TASK gives C18H8Se4 [P2_1/c] a mean electron effective mass of 3.29 electron masses.
rev-vdW-DF2 predicts that SiSe2 (silicon diselenide) [Ibam] (uniaxial strain ε = +1.5% along [100]) (remark: doubtful: it relaxed to a cell whose proportions differ from the given one's by over 8%) has a mean electron effective mass of 0.58 electron masses.
MS0 gives ScBr3 (scandium bromide) [P6_3/m] a mean electron effective mass of 1.53 electron masses.
GGA-PBEsol gives InAlSb2 [R3m] ((0001) biaxial strain, ε = -1%) a mean electron effective mass of 0.04 electron masses.
GGA-PBEsol gives AgNCO [R3m] a mean electron effective mass of 0.71 electron masses.
LDA+U gives RbCoO2 [P6_3/mmc] a mean electron effective mass of 1.20 electron masses.
r2SCAN+rVV10 predicts that PtSnSe3 [C2/m] (remark: doubtful) has a mean electron effective mass of 0.33 electron masses.
GGA-PBEsol gives Zr3GeO8 [I-42m] (remark: doubtful) a mean electron effective mass of 1.24 electron masses.
r2SCAN+D3(BJ)-ATM predicts that C10Br8N2 [P2_1/c] (pressure: 2 GPa) has a mean electron effective mass of 1.84 electron masses.
HSE12 predicts that C4H6N2S3 [P2_1/c] has a mean electron effective mass of 2.76 electron masses.
HSE predicts that BaPdSe2O6 [C2/c] (remark: doubtful) has a mean electron effective mass of 2.51 electron masses.
r²SCAN predicts that Pb3Sn2SeTe4 [Imm2] has a mean electron effective mass of 0.15 electron masses.
GGA-PBEsol predicts that ZnAl2O4 spinel [Fd-3m] (-0.5% uniaxial strain along [110]) has a mean electron effective mass of 0.35 electron masses.
GGA-PBEsol gives ZrTi3Pt4In2Sb2 [C2] (remark: doubtful) a mean electron effective mass of 0.77 electron masses.
HSE gives InAlB2As4 [I-42m] a mean electron effective mass of 0.23 electron masses.
r2SCAN+D3(BJ) predicts that C6Al2Cl10N2S4 [P-1] (remark: doubtful) has a mean electron effective mass of 2.13 electron masses.
sX-LDA predicts that Li2MgCdAs2 [P-4m2] has a mean electron effective mass of 0.11 electron masses.
LDA gives Al5As4Sb [I-4] (remark: doubtful) a mean electron effective mass of 0.32 electron masses.
LDA predicts that Ga3Al5PAs7 [Pm] has a mean electron effective mass of 0.11 electron masses.
GGA-PBEsol predicts that KAlSe2 [I4/mcm] ((001) biaxial strain, ε = +2.4%) has a mean electron effective mass of 0.22 electron masses.
LDA gives C24H16 [P2_1] (pressure: 2 GPa) a mean electron effective mass of 2.28 electron masses.
GGA-PBEsol gives SrIn2O4 (strontium indate) [Ama2] a mean electron effective mass of 0.30 electron masses.
r²SCAN gives K2AgCoCl6 [P-3m1] a mean electron effective mass of 1.79 electron masses.
HSE06+D3 gives Cl (chlorine) [Cmce] (uniaxial strain ε = +1.5% along [100]) (remark: doubtful: the cell may not be fully relaxed) a mean electron effective mass of 3.88 electron masses.